DFT results

InAl3As3Sb(11-20) surface (space group R3m), thickness t = 4.2 Å / PET-OMAD-S (machine-learned potential) / surface energy σ 0.6 J m-2
Ru3Co2Cu(010) surface (space group Amm2), thickness t = 5.2 Å / r2SCAN (remark: doubtful: it includes the strain energy of another functional's geometry) / surface energy σ 2.6 J m-2
Fe3RhCo2 (space group P4/mmm), (110) surface, 4.0 Å film / HSE06 (remark: doubtful: it includes the strain energy of another functional's geometry) / surface energy σ 2.5 J m-2
LaIr2PdAl4(10-10) surface (space group R-3m), thickness t = 4.9 Å / PET-OMAD-S (machine-learned potential) / surface energy σ 1.5 J m-2
Mg3VRh4(110) surface (space group P4/mmm), thickness t = 10.8 Å / PBEsol / surface energy σ 1.9 J m-2
Ag2GeS3(001) surface (space group P21/c), thickness t = 11.7 Å / LDA (remark: doubtful: it includes the strain energy of another functional's geometry) / surface energy σ 0.3 J m-2
K2NaSbO4 (space group I-4), (100) surface, 9.2 Å film / LDA (remark: doubtful: it includes the strain energy of another functional's geometry) / surface energy σ 0.5 J m-2
Hg2Zn3S4Se(100) surface (space group I-4m2), thickness t = 7.9 Å / HSE06 / surface energy σ 0.3 J m-2
V2CoNi2Si4(11-20) surface (space group P3m1), thickness t = 5.6 Å / r2SCAN (remark: doubtful) / surface energy σ 1.7 J m-2
Ba5Ca(010) surface (space group Amm2), thickness t = 4.3 Å / PET-OMAD-S (machine-learned potential) (remark: doubtful: the cells may differ in a second way, such as a distortion that only some of them made, so their differences needn't come from the stated change) / surface energy σ 0.3 J m-2
Mo2CoNi2Si4 (space group P-3m1), (10-10) surface, 6.5 Å film / LDA (remark: doubtful: it includes the strain energy of another functional's geometry) / surface energy σ 2.2 J m-2
CoPdZn2(110) surface (space group P4/mmm), thickness t = 4.1 Å / r2SCAN / surface energy σ 1.3 J m-2
cobalt(II) chromate(110) surface (space group Cmcm), thickness t = 8.9 Å / PET-OMat-S (machine-learned potential) / surface energy σ 1.6 J m-2
CuO2Br(11-20) surface (space group R-3m), thickness t = 4.7 Å / r2SCAN (remark: doubtful: it includes the strain energy of another functional's geometry) / surface energy σ 0.6 J m-2
MgPtAs(110) surface (space group F-43m), thickness t = 6.4 Å / PBEsol / surface energy σ 1.0 J m-2
hcp tin(0001) surface (space group P63/mmc), thickness t = 21.3 Å / HSE06 (remark: doubtful: it includes the strain energy of another functional's geometry) / surface energy σ 0.4 J m-2; vs experiment: Sn (phase not stated): mean surface energy 0.68 J/m² (at melting point)
K5H4F(100) surface (space group Immm), thickness t = 3.9 Å / r²SCAN+rVV10 / surface energy σ 0.4 J m-2
Ta5Rh4Pd(101) surface (space group P4/mmm), thickness t = 11.2 Å / HSE03 (remark: doubtful: it includes the strain energy of another functional's geometry) / surface energy σ 2.7 J m-2
Ba5Ga2Bi5(110) surface (space group C2/m), thickness t = 9.0 Å / LDA (remark: doubtful: it includes the strain energy of another functional's geometry) / surface energy σ 0.7 J m-2
W2Fe3Si(10-10) surface (space group P63/mmc), thickness t = 8.1 Å / PBEsol / surface energy σ 3.6 J m-2
Sr2HfBiO6(010) surface (space group P21/c), thickness t = 11.9 Å / HSE06 (remark: doubtful: it includes the strain energy of another functional's geometry) / surface energy σ 0.5 J m-2
Y2Ge3 (space group Immm), (001) surface, 4.2 Å film / HSE06 (remark: doubtful: it includes the strain energy of another functional's geometry) / surface energy σ 1.8 J m-2
RbK2H2F(110) surface (space group I4/mmm), thickness t = 8.4 Å / LDA (remark: doubtful: it includes the strain energy of another functional's geometry) / surface energy σ 0.2 J m-2
WRh3(001) surface (space group Pmmn), thickness t = 14.2 Å / PBEsol / surface energy σ 2.8 J m-2